Simulation summary

Formula  Symmetry  Theory  Result
copper(I) selenide  C2/m, No. 12  r²SCAN+rVV10  interband imaginary permittivity ε″ at 3 eV 8.6; interband imaginary permittivity ε″ at 5 eV 8.2
lithium manganese oxide (Li2Mn5O10)  P-1, No. 2  r²SCAN+U  effective mass of holes in a direction inclined at 2° to [110] 2.8 m0
C10H18O3  P-1, No. 2  r²SCAN+rVV10  K/μ 2.64; P-wave velocity V_P 3.81 km/s; transverse elastic wave velocity v_t 1.91 km/s; v_m 2.14 km/s; θ_Debye 324 K; theoretical minimum κ_L 1.1 W m⁻¹ K⁻¹
Rb2NaVSe4  Fddd  HSE06  theoretical minimum direct energy gap 2.21 eV; theoretical energy gap including spin-orbit interaction 2.20 eV
Tc-Ru compound TcRu3  P63/mmc, No. 194  r²SCAN  formation energy -0.1 eV/atom
MnGa2AsO8  Cmmm  r²SCAN+U  bulk modulus B_0 210 GPa
La-Ag-Au compound La6AgAu5  Immm, No. 71  r²SCAN  mean Bader atomic volume of lanthanum 23.0 Å³; mean Bader atomic volume of silver 28.1 Å³; mean Bader atomic volume of gold 31.5 Å³
Sc-Mg-Al compound Sc2MgAl  P4/mmm, No. 123  r²SCAN  net magnetic moment μ 0.0 μB per atom
scandium nickel silicide (ScNiSi)  Pnma, No. 62  r²SCAN  abs(C_Q) for Ni 9.12 MHz; highest zero-field quadrupole resonance frequency of the Ni nuclei 5.04 MHz; V_zz(Si) 2.12 ×10²¹ V/m²; η_Q(Si) 0.52
Pr-Co-Al compound Pr2Co14Al3  R-3m, No. 166  r²SCAN  electronic density of states at the Fermi level N(E_F) 0.98 per eV per atom
gold gallium germanide (AuGaGe)  P63mc, No. 186  r²SCAN  electronic density of states at the Fermi level N(E_F) 0.25 per eV per atom
Sc-V-Sn compound ScVSn  P4/nmm, No. 129  r²SCAN  lightness in the CIE L*a*b* color space 73; a* (CIELAB colour) 8; CIE b* -1; chroma C* 8